Computed values

an extra Ge atom in amorphous TaC, relaxed from the largest voids, mean over sites | r2SCAN meta-GGA (remark: not checked against measurements; a learned potential made the glass; an estimate, as the glass settled further at some sites; the glass settled further at some sites) | insertion energy relative to bulk Ge 1.00 eV
RhAl [Pm-3m], Nb on Al's site, rich limits set by the pure elements or spontaneous vacancies, ignoring other compounds | optB86b-vdW on r²SCAN geometries (remark: not checked against measurements) | defect formation energy of dissolved Nb, Rh-rich chemical potentials, bulk Nb reference 0.08 eV | defect formation energy of dissolved Nb, Al-rich chemical potentials, bulk Nb reference 1.81 eV
orthorhombic Mo2C [Pbcn, #60], interstitial Fe (Fe_i) | optB86b-vdW on r²SCAN geometries (remark: not checked against measurements) | heat of solution of Fe from bulk iron 3.52 eV
cubic Ni3Si [Pm-3m, #221], interstitial Zn (Zn_i) | RPBE on r²SCAN geometries (remark: not checked against measurements; it pushes an atom of Ni off its site) | heat of solution of Zn from bulk zinc 3.42 eV
hexagonal Ta2AlC [P63/mmc, #194], Cd incorporated on the Al sublattice (CdAl) | r2SCAN meta-GGA (remark: not checked against measurements) | Cd impurity formation energy, referenced to bulk Cd and bulk Al 1.11 eV
one Ta interstitial in carbon-doped oxide (SiCOH) with one in four bridges being CH2, in charge state +3, E_F = (E_VBM + E_CBM)/2, averaged over the most favourable site per cell | PBEsol on r²SCAN geometries (remark: not checked against measurements; the glass is a bond-switching model) | insertion energy relative to bulk Ta 8.30 eV | insertion energy relative to an isolated Ta atom -0.64 eV
cubic TaC [Fm-3m, #225], Br bound to the C vacancy, Br coordination: 6 Ta + 12 C, vacancy E_f included, Br ref.: HBr with H2 evolved, C ref.: pure element | PBEsol on rescaled r²SCAN geometries (remark: not checked against measurements) | heat of solution without zero-point correction 5.71 eV | dissolution energy with r2SCAN zero-point correction 5.72 eV
cubic Ni3Al [Pm-3m, #221], interstitial Br (Br_i), lowest-energy site, Br coordinated by 6 Ni, host Ni displaced off-lattice, Br referenced to HBr with H2 as by-product | r²SCAN+rVV10 on rescaled r²SCAN geometries (remark: not checked against measurements; run without spin, though r2SCAN would give the crystal moments; the small cell strains the interstitial, raising its energy) | heat of solution without zero-point correction 6.23 eV | dissolution energy with r2SCAN zero-point correction 6.26 eV
trigonal W2C [P-31m, #162], Zn incorporated on the C sublattice (ZnC), lowest-energy inequivalent site | RPBE on r²SCAN geometries (remark: not checked against measurements) | defect formation energy of dissolved Zn, carbon chemical potential from diamond, Zn from its bulk 4.43 eV
Fe [Im-3m], B trapped at a vacancy, ferromagnetic, B next to 14 Fe, including the vacancy's formation, B taken from α-rhombohedral B | RPBE (remark: not checked against measurements) | heat of solution without zero-point correction 0.65 eV
IrSi [Pnma], Sb on Si's site, rich limits set by the pure elements or spontaneous vacancies, ignoring other compounds | optB86b-vdW on r²SCAN geometries (remark: not checked against measurements) | defect formation energy of dissolved Sb, Ir-rich chemical potentials, bulk Sb reference 0.09 eV | defect formation energy of dissolved Sb, Si-rich chemical potentials, bulk Sb reference 1.38 eV
tetragonal Ta4N5 [I4/m, #87], interstitial Mn (Mn_i) | r2SCAN meta-GGA (remark: not checked against measurements) | heat of solution of Mn from bulk manganese 1.23 eV
amorphous InGaZnO4, one Ar atom, at one cell's lowest site, centred 2.1 Å from the nearest atom of the undisturbed glass, closest contact Ar to O 2.70 Å | r²SCAN+rVV10 (remark: not checked against measurements; a learned potential made the glass; bonds of the glass change) | solution energy E_sol (gas-phase reference, negative = bound) 1.61 eV | vibrational zero-point contribution to the solution energy E_sol 0.03 eV
hexagonal WC [P-6m2, #187], interstitial In (In_i) | optB86b-vdW on r²SCAN geometries (remark: not checked against measurements; it pushes an atom of C off its site) | heat of solution of In from bulk indium 14.24 eV
Rh atom inserted into amorphous GeS2, net charge 0, mean of per-cell minimum-energy sites | DD-PBE0 on r²SCAN geometries (remark: not checked against measurements; a learned potential made the glass; the guest binds to a flaw of the glass in some cells; the glass settled further in some cells) | insertion energy relative to an isolated Rh atom -4.95 eV
cubic Mo3Si [Pm-3n, #223], interstitial Rh (Rh_i) | RPBE on r²SCAN geometries (remark: not checked against measurements) | heat of solution of Rh from bulk rhodium 5.54 eV